Computed values

| Compound | Method | Shortest bond from adsorbate Ti to surface N [Å] | Shortest bond from adsorbate Ti to surface Ti [Å] | Shortest bond from adsorbate C to surface Ti [Å] | Ti-C bond length within the adsorbate [Å] | Longest C-H bond length within the adsorbate [Å] |
|---|---|---|---|---|---|---|
| Ti(CH3) adsorbed on the N/Ti termination of TiN(100) | rev-vdW-DF2 | 1.87 | 2.87 | 2.47 | 2.06 | 1.12 |